Simulation summary

With r²SCAN+rVV10, we obtain for CaAgTaS4 (space group Cmcm) a centroid of the Ag-projected phonon DOS of 68 cm^-1, a centroid of the Ca-projected phonon DOS of 174 cm^-1, a centroid of the Ta-projected phonon DOS of 146 cm^-1 and a centroid of the S-projected phonon DOS of 237 cm^-1. Calculations on CaLaAuTe3 (space group Cmcm) with r²SCAN+rVV10 yield a centroid of the Ca-projected phonon DOS of 124 cm^-1, a centroid of the La-projected phonon DOS of 102 cm^-1, a centroid of the Au-projected phonon DOS of 52 cm^-1 and a centroid of the Te-projected phonon DOS of 98 cm^-1. With r²SCAN+U and PBEsol+U, we obtain for beta-FeMoO4 (remark: has imaginary modes) an optical dielectric constant of 4.39, a refr. index of 2.10, a birefringence Δn of 0.107, a reflectance in the transparent region below the gap of 0.125, an electronic contribution to the polarizability of 10.5 Å³ per formula unit and a highest infrared-active longitudinal optical mode frequency of 985 cm^-1. With r²SCAN+U, we obtain for NaHoNiWO6 (space group P21) a root-mean-square displacement of Na along one axis at 298 K of 0.110 Å, a root-mean-square displacement of Ho along one axis at 298 K of 0.066 Å, a root-mean-square displacement of Ni along one axis at 298 K of 0.065 Å, a root-mean-square displacement of W along one axis at 298 K of 0.056 Å and a root-mean-square displacement of O along one axis at 298 K of 0.078 Å. With DFT-r2SCAN, we obtain for BiTaO4 (space group Pnna) a mean linear expansion coefficient α at 100 K of 1.5 10⁻⁶/K, a mean linear expansion coefficient α at 200 K of 2.6 10⁻⁶/K, a mean linear expansion coefficient α at 300 K of 3.4 10⁻⁶/K, a mean linear expansion coefficient α at 400 K of 3.8 10⁻⁶/K, a mean linear expansion coefficient α at 500 K of 4.1 10⁻⁶/K and a mean linear expansion coefficient α at 700 K of 4.3 10⁻⁶/K. With HSE06 + spin-orbit coupling, we obtain for n-type conduction in Al(SO4)(OH) (space group C2/c) a Seebeck coefficient α for a doping density of 1e+18/cm³ at 300 K of -399 uV/K, a Seebeck coefficient α for a doping density of 1e+19/cm³ at 300 K of -209 uV/K and a Seebeck coefficient α for a doping density of 1e+20/cm³ at 300 K of -66 uV/K. With r²SCAN+rVV10, we obtain for Ba2BiInS5 (space group Cmc21) (remark: without LO-TO splitting) an ω_max(Γ) of 345 cm^-1. With DFT-r2SCAN, we obtain for 6H-perovskite Ba3ZnIr2O9 a root-mean-square displacement of Ba along one axis at 298 K of 0.085 Å, a root-mean-square displacement of Zn along one axis at 298 K of 0.080 Å, a root-mean-square displacement of Ir along one axis at 298 K of 0.061 Å and a root-mean-square displacement of O along one axis at 298 K of 0.094 Å. With DFT-r2SCAN, we obtain for Zn2GeS4 (space group I-42m) (temp. 300 K) an a-axis lattice thermal conductivity of 10 W/mK, a lattice thermal conductivity along the b axis of 10 W/mK and a κph ∥ c of 17 W/mK. With DFT-r2SCAN, we obtain for CuMo2SbO8 (space group C2/c) a heat of formation of -1.76 eV atom⁻¹. With DFT-r2SCAN, we obtain for CuAlSeS (space group Cc) a root-mean-square displacement of Cu along one axis at 298 K of 0.124 Å, a root-mean-square displacement of Al along one axis at 298 K of 0.092 Å, a root-mean-square displacement of Se along one axis at 298 K of 0.090 Å and a root-mean-square displacement of S along one axis at 298 K of 0.091 Å. With DFT-r2SCAN, we obtain for Ba5Bi2O10 (space group Cc) an average on-site force constant of Ba of 93 N/m, an average on-site force constant of Bi of 480 N/m and an average on-site force constant of O of 129 N/m. With r²SCAN+U, we obtain for Ca3Mg2Fe(CO3)6 (space group P-1) a centroid of the Ca-projected phonon DOS of 207 cm^-1, a centroid of the Mg-projected phonon DOS of 315 cm^-1, a centroid of the Fe-projected phonon DOS of 199 cm^-1, a centroid of the C-projected phonon DOS of 1019 cm^-1 and a centroid of the O-projected phonon DOS of 519 cm^-1. Calculations on FeVAsO6 (space group P42nm) (temp. 600 K) with r²SCAN+U yield an a-axis lattice thermal conductivity of a single 100 nm grain of 5.0 W/mK, a b-axis lattice thermal conductivity of a single 100 nm grain of 5.0 W/mK and a lattice thermal conductivity along the c axis within a single 100 nm grain of 5.4 W/mK. With r²SCAN+rVV10, we obtain for Sr3As2 (space group Pnma) a volume per atom of 31.7 Å³/atom. With HSE06 + spin-orbit coupling, we obtain for n-type conduction in ilmenite MgSnO3 a maximum power factor divided by relaxation time at 300 K of 2.3 ×10¹⁰ W/(m K² s), a maximum power factor divided by relaxation time at 600 K of 6.4 ×10¹⁰ W/(m K² s) and a maximum power factor divided by relaxation time at 900 K of 12 ×10¹⁰ W/(m K² s). With DFT-r2SCAN, we obtain for HgZnS2 (space group Pmn21) (remark: without LO-TO splitting) an ω_max(Γ) of 319 cm^-1. With DFT-r2SCAN, we obtain for Ba5Ir2O9 (space group P321) (temp. 600 K) an a-axis lattice thermal conductivity of a single 100 nm grain of 0.83 W/mK, a b-axis lattice thermal conductivity of a single 100 nm grain of 0.83 W/mK and a lattice thermal conductivity along the c axis within a single 100 nm grain of 1.3 W/mK. Calculations on holes in Sr2PtO3 (space group Immm) with r²SCAN + spin-orbit coupling (remark: The undoped crystal's own electrons and holes change the coefficient by 10 μV/K or more up to 10¹⁹ per cm³ at 600 K and up to 10²⁰ at 900 K, and the second set's often at heavier doping and lower temperature too. Those values, of which some even have their sign reversed, hang on the gap, and on giving electrons and holes the same relaxation time. r2SCAN usually makes a gap too narrow. HSE06 gives these bands a gap of 1.98 eV) yield a Seebeck coefficient α for a doping density of 1e+18/cm³ at 300 K of 731 uV/K, a Seebeck coefficient α for a doping density of 1e+19/cm³ at 300 K of 533 uV/K, a Seebeck coefficient α for a doping density of 1e+20/cm³ at 300 K of 335 uV/K and a Seebeck coefficient α for a doping density of 1e+21/cm³ at 300 K of 138 uV/K. Calculations on Rb2MnO4 (space group Pnma) with r²SCAN+U yield an average on-site force constant of Rb of 37 N/m, an average on-site force constant of Mn of 883 N/m and an average on-site force constant of O of 236 N/m. With HSE06 + spin-orbit coupling, we obtain for n-type conduction in Ba3SnP3 (space group P21/c) a Seebeck coefficient α for a doping density of 1e+18/cm³ at 600 K of -634 uV/K, a Seebeck coefficient α for a doping density of 1e+19/cm³ at 600 K of -437 uV/K, a Seebeck coefficient α for a doping density of 1e+20/cm³ at 600 K of -246 uV/K and a Seebeck coefficient α for a doping density of 1e+21/cm³ at 600 K of -89 uV/K. With DFT-r2SCAN, we obtain for ZnSnO2 (space group C2/m) (temp. 300 K) a lattice thermal conductivity of 2.0 W/mK, an isotope-pure lattice thermal conductivity (LTC) of 2.0 W/mK, a lattice thermal conductivity κL for 100 nm grains of 1.7 W/mK, a thermal diffusivity due to phonons of 0.89 mm²/s, a heat capacity at constant volume (Cv) of 2.28 MJ/(m³ K) and a mode-heat-capacity-weighted average anharmonic linewidth as a percentage of frequency of 4.5. Calculations on CaCu5-type NdPt5 with DFT-r2SCAN yield an average on-site force constant of Nd of 65 N/m and an average on-site force constant of Pt of 196 N/m. Calculations on CdZnSe2 (space group Pmn21) (at 300 K) with r²SCAN+rVV10 yield a cubic anharmonic force as a percentage of the harmonic force at classical thermal displacements of 22, a % of heat-carrying phonon scattering from 4ph processes of 21 and a coherence contribution to lattice thermal conductivity in percent of 2. With HSE06 + spin-orbit coupling, we obtain for CuAl3P2Se2 (space group P-4m2) an undoped electrical conductivity over relaxation time along the a axis at 900 K of 0.00015 ×10¹⁸ per Ω m s and a c-axis electrical conductivity per relaxation time σ/τ of the undoped material at 900 K of 3e-05 ×10¹⁸ per Ω m s. With DFT-r2SCAN, we obtain for BaMg2S3 (space group Immm) (temp. 600 K) a lattice thermal conductivity of 1.8 W/mK, an isotope-pure lattice thermal conductivity (LTC) of 1.8 W/mK, a lattice thermal conductivity κL for 100 nm grains of 1.4 W/mK, a thermal diffusivity due to phonons of 1.0 mm²/s, a heat capacity at constant volume (Cv) of 1.75 MJ/(m³ K) and a mode-heat-capacity-weighted average anharmonic linewidth as a percentage of frequency of 6.5. Calculations on Cu2MnSnTe3S (space group Cm) (temp. 300 K) with r²SCAN+rVV10 yield an a-axis lattice thermal conductivity of 5.4 W/mK, a lattice thermal conductivity along the b axis of 4.8 W/mK and a κph ∥ c of 4.8 W/mK. With HSE06 + spin-orbit coupling, we obtain for electrons in GaAl3O6 (space group P-1) a Seebeck coefficient α for a doping density of 1e+18/cm³ at 300 K of -367 uV/K, a Seebeck coefficient α for a doping density of 1e+19/cm³ at 300 K of -180 uV/K and a Seebeck coefficient α for a doping density of 1e+20/cm³ at 300 K of -52 uV/K. Calculations on LiNbO3-type ZnTiO3 (space group R3c) with DFT-r2SCAN yield a coefficient of thermal expansion (CTE) in the a direction at 300 K of 8.3 10⁻⁶/K, a linear thermal expansion coefficient αb at 300 K of 8.3 10⁻⁶/K and a linear thermal expansion coefficient along the c axis at 300 K of 6.9 10⁻⁶/K. Calculations on ErMgSn (space group I4/mmm) with DFT-r2SCAN yield a maximum phonon energy of 37 meV. Calculations on Ag2CdGeS4 (space group I-42m) with r²SCAN + spin-orbit coupling (remark: The undoped crystal's own electrons and holes change the coefficient by 10 μV/K or more up to 10¹⁸ per cm³ at 900 K, and the second set's often at heavier doping and lower temperature too. Those values hang on the gap, and on giving electrons and holes the same relaxation time. r2SCAN usually makes a gap too narrow. HSE06 gives these bands a gap of 1.63 eV) yield a σ/τ at zero doping and T = 600 K of 0.00069 ×10¹⁸ per Ω m s and a σ/τ at zero doping and T = 900 K of 0.028 ×10¹⁸ per Ω m s. With HSE06 + spin-orbit coupling, we obtain for SrCa2SbN (space group P4/mmm) an equilibrium electron-hole pair density of the undoped crystal at 600 K of 5e+15 cm^-3 and an equilibrium electron-hole pair density of the undoped crystal at 900 K of 1.7e+17 cm^-3.